Task: estimate the GGA-PBEsol result for the beta-LiPb (110) surface (Pm3̄m, cubic) (12.4 Å film).
Answer: mean nearest-neighbour (NN) spacing 3.028 Å, slab thickness d between the centres of the outermost atoms 10.12 Å and shortest interatomic distance 3.002 Å

Task: estimate the GGA-PBEsol result for the Al₄O₈Si (001) surface (C2/m, monoclinic) (7.4 Å film).
Answer: mean nearest-neighbour (NN) spacing 1.778 Å, slab thickness d between the centres of the outermost atoms 6.665 Å and shortest interatomic distance 1.728 Å